Calculated properties

orthorhombic CsMoN2 [Pbcm, #57], (001) surface plane by r²SCAN → surface formation energy 0.66 J m⁻²
Sb2Se2S [R3m], (0001) surface by r²SCAN+rVV10 → surface formation energy 0.16 J m⁻²
monoclinic AlC4N2H4Br3 [C2/c, #15], (10-1) surface plane by r²SCAN+D4 → surface formation energy 0.12 J m⁻²
orthorhombic AgIn32As7P24 [Cmm2, #35], (010) surface plane by r²SCAN+rVV10 → surface formation energy 0.77 J m⁻²
cubic Fe2CrGe [Fm-3m, #225], (111) surface plane by r²SCAN → surface formation energy 2.11 J m⁻²
tetragonal Li2BaGeTe4 [I-42m, #121], (211) surface plane by r²SCAN → surface formation energy 0.36 J m⁻²
monoclinic Hf7SiO16 [Pc, #7], (011) surface plane by r²SCAN → surface formation energy 1.25 J m⁻²
hexagonal PtCd2In [P63/mmc, #194], (11-21) surface plane by RPBE → surface formation energy 0.57 J m⁻²